CuFHO (space group P2_1/c, monoclinic) by DFT-r2SCAN => ρ_calc 4.58 g/cm³, energy above the lowest-energy combination of other phases 17 meV/atom, cohesive energy (E_coh) 3.78 eV/atom
VMn2H2 (space group C2/m) by DFT-r2SCAN => ρ_calc 5.94 g/cm³, energy above the lowest-energy combination of other phases 37 meV/atom, cohesive energy (E_coh) 3.29 eV/atom, density of states at the Fermi level 0.38 per eV per atom
scandium osmium boride Sc2OsB2 (space group P4/mbm, tetragonal) by DFT-PBE => ρ_calc 7.82 g/cm³, energy above the lowest-energy combination of other phases 90 meV/atom, cohesive energy (E_coh) 6.39 eV/atom, density of states at the Fermi level 0.46 per eV per atom
V-Mn compound VMn3 (space group Fm-3m, cubic) by DFT-r2SCAN => ρ_calc 6.32 g/cm³, energy above the lowest-energy combination of other phases 31 meV/atom, cohesive energy (E_coh) 3.68 eV/atom, density of states at the Fermi level 0.83 per eV per atom
lutetium nickel germanide LuNiGe (space group Pnma, orthorhombic) by DFT-r2SCAN => ρ_calc 10.22 g/cm³, energy above the lowest-energy combination of other phases -54 meV/atom, cohesive energy (E_coh) 5.12 eV/atom, density of states at the Fermi level 0.45 per eV per atom
nickel oxide NiO2 (space group Pnma, orthorhombic) by DFT-r2SCAN => ρ_calc 5.59 g/cm³, cohesive energy (E_coh) 4.29 eV/atom
strontium manganese oxide Sr4Mn2O7 (space group C2/m, monoclinic) by r²SCAN+U => ρ_calc 5.21 g/cm³
cesium copper fluoride CsCuF6 (space group R-3m, rhombohedral) by DFT-r2SCAN => ρ_calc 3.76 g/cm³, energy above the lowest-energy combination of other phases 25 meV/atom, cohesive energy (E_coh) 2.88 eV/atom
lead fluoride PbF2 (space group P-62m, hexagonal) by r²SCAN+rVV10 => ρ_calc 8.90 g/cm³, energy above the lowest-energy combination of other phases 15 meV/atom, cohesive energy (E_coh) 4.20 eV/atom [experimental value: PbF2 (phase not stated): density = 8.2 g/cm³ (given as relative density), cohesive energy = 3.51 eV per atom (heats of formation)]
LaRhIn (space group P-62m) by DFT-PBE => ρ_calc 8.36 g/cm³, energy above the lowest-energy combination of other phases -36 meV/atom, cohesive energy (E_coh) 4.81 eV/atom, density of states at the Fermi level 0.84 per eV per atom
Fe-In-Ga-Sn compound Fe6InGaSn2 (space group R3m, rhombohedral) by DFT-r2SCAN => ρ_calc 7.94 g/cm³, energy above the lowest-energy combination of other phases 96 meV/atom, cohesive energy (E_coh) 3.93 eV/atom, density of states at the Fermi level 0.45 per eV per atom
Mn-Fe-Al compound Mn2Fe2Al (space group I4/mmm, tetragonal) by DFT-r2SCAN => ρ_calc 6.37 g/cm³, energy above the lowest-energy combination of other phases 93 meV/atom, cohesive energy (E_coh) 3.93 eV/atom, density of states at the Fermi level 0.78 per eV per atom
potassium cadmium arsenide KCdAs (space group P6_3/mmc, hexagonal) by r²SCAN+rVV10 => ρ_calc 4.33 g/cm³, energy above the lowest-energy combination of other phases 33 meV/atom, cohesive energy (E_coh) 2.29 eV/atom
Y-Fe-Co compound Y2Fe3Co (space group P6_3/mmc, hexagonal) by DFT-PBEsol => ρ_calc 7.37 g/cm³, density of states at the Fermi level 0.80 per eV per atom
F6LiSb (space group P4_2/m, tetragonal) by DFT-PBE => ρ_calc 2.90 g/cm³, energy above the lowest-energy combination of other phases 19 meV/atom, cohesive energy (E_coh) 3.89 eV/atom
LiCoPdF6 (space group Pnn2) by DFT-r2SCAN => ρ_calc 4.69 g/cm³, cohesive energy (E_coh) 3.89 eV/atom
2D layered perovskite Cs3I9Sb2 by r²SCAN+rVV10 => ρ_calc 4.70 g/cm³, energy above the lowest-energy combination of other phases -46 meV/atom, cohesive energy (E_coh) 2.53 eV/atom
CaOSZn (space group P6_3mc, hexagonal) by DFT-PBE => ρ_calc 3.60 g/cm³, energy above the lowest-energy combination of other phases 8 meV/atom, cohesive energy (E_coh) 4.18 eV/atom [experimental value: density = 3.66 g/cm³ (hexagonal, calculated from lattice parameters)]
lithium titanium vanadium oxide Li3TiV2O6 (space group C2/m, monoclinic) by r²SCAN+U => ρ_calc 4.08 g/cm³, energy above the lowest-energy combination of other phases 9 meV/atom
BaGeO6Os (space group P312, trigonal) by DFT-r2SCAN => ρ_calc 6.29 g/cm³, energy above the lowest-energy combination of other phases 8 meV/atom, cohesive energy (E_coh) 5.33 eV/atom
Cl2NTh2 (space group P-3m1, trigonal) by r²SCAN+rVV10 => ρ_calc 7.92 g/cm³, energy above the lowest-energy combination of other phases 121 meV/atom, cohesive energy (E_coh) 6.06 eV/atom, density of states at the Fermi level 0.57 per eV per atom
Fe4NiP (space group P-3m1) by DFT-r2SCAN => ρ_calc 7.73 g/cm³, energy above the lowest-energy combination of other phases 101 meV/atom, cohesive energy (E_coh) 4.57 eV/atom, density of states at the Fermi level 0.40 per eV per atom
CsAlCl4 (space group I-4) by r²SCAN+rVV10 => ρ_calc 2.86 g/cm³, energy above the lowest-energy combination of other phases -50 meV/atom, cohesive energy (E_coh) 3.77 eV/atom
europium iridium silicide EuIr4Si2 (space group Cmmm, orthorhombic) by DFT-r2SCAN => ρ_calc 14.36 g/cm³, energy above the lowest-energy combination of other phases 130 meV/atom, cohesive energy (E_coh) 6.37 eV/atom, density of states at the Fermi level 0.67 per eV per atom
thulium lutetium iridium sulfide Tm3Lu4Ir2S2 (space group Imm2, orthorhombic) by DFT-PBE => ρ_calc 11.01 g/cm³, energy above the lowest-energy combination of other phases 41 meV/atom, density of states at the Fermi level 0.49 per eV per atom
spinel LiMn2O4 by DFT-r2SCAN => ρ_calc 4.58 g/cm³, cohesive energy (E_coh) 4.89 eV/atom [experimental value: density = 4.2 g/cm³ (spinel, theoretical (X-ray) density)]
lithium technetium oxide Li8Tc6O25 (space group P1, triclinic) by DFT-r2SCAN => ρ_calc 3.62 g/cm³, energy above the lowest-energy combination of other phases 32 meV/atom, cohesive energy (E_coh) 4.90 eV/atom
Mn2NiO6Sb (space group P1, triclinic) by r²SCAN+U => ρ_calc 5.87 g/cm³, energy above the lowest-energy combination of other phases 39 meV/atom
vanadium molybdenum carbide V3MoC4 (space group Pm-3m, cubic) by DFT-PBE => ρ_calc 6.57 g/cm³, energy above the lowest-energy combination of other phases 141 meV/atom, cohesive energy (E_coh) 7.02 eV/atom, density of states at the Fermi level 0.58 per eV per atom
Mg3O14P2Pb3Te (space group P321, trigonal) by r²SCAN+rVV10 => ρ_calc 5.82 g/cm³, energy above the lowest-energy combination of other phases -1 meV/atom, cohesive energy (E_coh) 5.03 eV/atom [experimental value: density = 5.763 g/cm³ (trigonal, X-ray density, X-ray diffraction)]
Br2MgO6 (space group P2_1/c, monoclinic) by DFT-r2SCAN => ρ_calc 3.52 g/cm³, energy above the lowest-energy combination of other phases 131 meV/atom, cohesive energy (E_coh) 2.92 eV/atom
Li-Pt-Zn compound LiPt4Zn3 (space group P4/mmm, tetragonal) by DFT-r2SCAN => ρ_calc 14.86 g/cm³, energy above the lowest-energy combination of other phases 28 meV/atom, cohesive energy (E_coh) 4.20 eV/atom, density of states at the Fermi level 0.21 per eV per atom